Calculated properties

DD-r2SCANH gives K5Ti3O6F5 (P2_1, #4) a theoretical band gap of 4.40 eV.

HSE06 hybrid DFT predicts that thorium oxycarbonate (Amm2, #38) has a theoretical band gap of 6.18 eV.

HSE06 hybrid DFT gives CaIn2P2 (P-3m1, #164) a theoretical band gap of 0.89 eV.

r2SCAN+D3 predicts that BeCH4Br2 (Aem2) has a theoretical band gap of 6.16 eV.

r2SCAN meta-GGA gives hexagonal Li3Sb (P63/mmc) a theoretical band gap of 0.85 eV. As measured, it has a band gap of 1.0 eV (hexagonal, n-type photocathode).

r2SCAN meta-GGA gives K2Cu3Se3 (P-62m, #189) a theoretical band gap of 0.00 eV.

HSE06 hybrid DFT predicts that palladium diarsenide (Pa-3, #205) has a theoretical band gap of 0.00 eV.

HSE06 hybrid DFT gives Cs2GaReO6 (P-1, #2) a theoretical band gap of 4.00 eV.